Simulation summary

a test of r²SCAN+U's magnetic order (no splitting calculated) gives O5Ti3 (P-1) (remark: not an altermagnet) a mean AM spin splitting at the HSE06 level of 0.000 eV.
HSE06 gives Mn2O4Si (I-42d) a mean AM spin splitting at the HSE06 level of 0.032 eV.
HSE06 predicts that BiFeMoO7Y (Cc) has a mean AM spin splitting at the HSE06 level of 0.254 eV.
HSE06 gives AgBr3Co (R3c) a mean AM spin splitting at the HSE06 level of 0.031 eV.
a test of r²SCAN+rVV10's magnetic order (no splitting calculated) predicts that CsMn2TlSb2 (P4mm) (remark: not an altermagnet) has a mean AM spin splitting at the HSE06 level of 0.000 eV.
a test of r²SCAN's magnetic order (no splitting calculated) gives BaMn2O4 (I41/a) (remark: not an altermagnet) a mean AM spin splitting at the HSE06 level of 0.000 eV.
HSE06 gives Cr6Li5O12 (C2/c) a mean AM spin splitting at the HSE06 level of 0.045 eV.
a test of r²SCAN's magnetic order (no splitting calculated) predicts that BaMn2Sb2 (I4/mmm) has a mean AM spin splitting at the HSE06 level of 0.000 eV.
HSE06 gives O8Si2V3 (C2) a mean AM spin splitting at the HSE06 level of 0.014 eV.
a test of r²SCAN+U's magnetic order (no splitting calculated) gives Fe2TiO5 (C2/c) (remark: not an altermagnet) a mean AM spin splitting at the HSE06 level of 0.000 eV.
a study of an altermagnet's splitting in HSE06 (with r²SCAN+U's k-mesh correction) predicts that Fe2LiO3 (Pnna) (remark: from a coarse k-mesh) has a mean AM spin splitting at the HSE06 level of 0.480 eV.
HSE06 gives Br3HMn4Te2 (P2221) a mean AM spin splitting at the HSE06 level of 0.404 eV.